Computed values

crystal & symmetry & theory & remark & energy of mixing from Ti4SnN2O and Ti4GeN2O in the P-6m2 structure [meV/atom] \\
\hline
ordered Ti$_{4}$Sn$_{0.5}$Ge$_{0.5}$N$_{2}$O & Imm2 & DFT (LDA) & doubtful: it includes the strain energy of another functional's geometry & 3.966 \\